crystal, space group, system, method, result
Ga5P3Sb2, Imm2, -, PET-OMat-S (machine-learned potential), bulk modulus K 59 GPa
AgBrCl, Cm, "isolated sheet, 1-layer", DFT (LDA), calculated bandgap energy 0.00 eV
Ba2IrO4, I4/mmm, "neutral Ir vacancy, simulation box of 35 atoms", vdW-DF-cx, mean density of states in a window of roughly ±0.4 eV centred on EF 0.588 states/eV per atom
Fe2AgAl3, P4/mmm, -, DFT-HSE06, net spin moment 0.18 μB per atom